Calculated properties

| Formula | Symmetry | System | Theory | Remark | N↑ − N↓ in the atom's Voronoi cell [electrons] |
|---|---|---|---|---|---|
| 4H-SiC | P6_3mc, no. 186 | As_Si–Mg_Si pair, 4H polytype, charge 0, spin 1/2, on the quasi-cubic site of Si and the quasi-cubic site of Si, about C1 symmetry, nucleus: Si with 4 C at 1.85 to 1.89 Å, 1.85 Å from the atom with the most spin, the higher in isotropic coupling's size of 2 such | r2SCAN on HSE06 geometries | - | -0.001 |
| monoclinic HfO2 | - | N_O–Ta_Hf pair, charge +1, spin 1/2, on the O site with 3 Hf at a mean 2.08 Å, about C1 symmetry, nucleus: Ta with 6 O at 1.94 to 2.17 Å and 1 N at 2.02 Å, part of the defect, 2.02 Å from the atom with the most spin | r2SCAN on HSE06 geometries | this charge is never the stable one | -0.016 |
| β-Ga2O3 | C2/m | F on O's site next to Li on Ga's site, charge +1, spin 1, on the Ga site with 4 O at a mean 1.84 Å and the O site with 3 Ga at a mean 1.91 Å, about Cs symmetry, nucleus: Ga with 4 O at 1.83 to 1.86 Å, 3.27 Å from the atom with the most spin | PBEsol on HSE06 geometries | - | -0.002 |
| monoclinic ZrO2 | P2_1/c, no. 14 | vanadium atom occupying a zirconium lattice site, charge -2, spin 3/2, about C1 symmetry, nucleus: V with 6 O at 2.05 to 2.30 Å, part of the defect and with the most spin | PBEsol on HSE06 geometries | - | 2.490 |